V2IrPd (No. 123) was studied in DFT (r2SCAN), where its principal EFG component V_zz at the Ir site equals 8.10 ×10²¹ V/m² and its asymmetry parameter of the electric field gradient at Ir equals 0.00.

La2Pt2Ag (No. 127) was studied in DFT (r2SCAN), where its principal EFG component V_zz at the Pt site equals 19.1 ×10²¹ V/m² and its asymmetry parameter of the electric field gradient at Pt equals 0.55.

Ag2HgNpO6 (P-1) was studied in DFT (r2SCAN), where its principal EFG component V_zz at the Ag site equals 6.23 ×10²¹ V/m², its principal EFG component V_zz at the Hg site equals -67.7 ×10²¹ V/m², its asymmetry parameter of the electric field gradient at Hg equals 0.12, its absolute value of the nuclear quadrupole coupling constant of mercury equals 633 MHz and its maximum mercury nuclear quadrupole resonance (NQR) frequency equals 317 MHz.

Hf3PtC (No. 63) was studied in DFT (r2SCAN), where its principal EFG component V_zz at the Pt site equals 35.6 ×10²¹ V/m² and its asymmetry parameter of the electric field gradient at Pt equals 0.56.

Within DFT (r2SCAN), IrPSe (No. 61) is found to have a principal EFG component V_zz at the Ir site of 5.52 ×10²¹ V/m², an asymmetry parameter of the electric field gradient at Ir of 0.65, an absolute value of the nuclear quadrupole coupling constant of iridium of 109 MHz and a maximum iridium nuclear quadrupole resonance (NQR) frequency of 58.2 MHz.

Within DFT (r2SCAN), Mg3Pt2Ag (No. 123) is found to have a principal EFG component V_zz at the Pt site of 11.2 ×10²¹ V/m² and an asymmetry parameter of the electric field gradient at Pt of 0.00.

Within DFT (r2SCAN), La3Y4Ag (No. 123) is found to have a principal EFG component V_zz at the Ag site of -0.57 ×10²¹ V/m².

Within DFT (r2SCAN), Ag4Au4Ge (No. 139) is found to have a principal EFG component V_zz at the Au site of -2.99 ×10²¹ V/m², an asymmetry parameter of the electric field gradient at Au of 0.14, an absolute value of the nuclear quadrupole coupling constant of gold of 39.6 MHz and a maximum gold nuclear quadrupole resonance (NQR) frequency of 19.9 MHz.